Calculated properties

At the DFT-PBEsol level, Re substituting for Mo at the Σ9 (114)[1-10] symmetric tilt grain boundary in bcc Mo (boundary decorated with one Re atom per 0.21 nm², elongated along its normal at 0 K with the cross-section held fixed, bicrystal cell of 36 sites, smallest width 4.5 Å, interboundary distance 14 Å) (remark: not checked against measurements) shows a gain in theoretical tensile strength over the clean boundary (negative if weakened) of 12.9 %.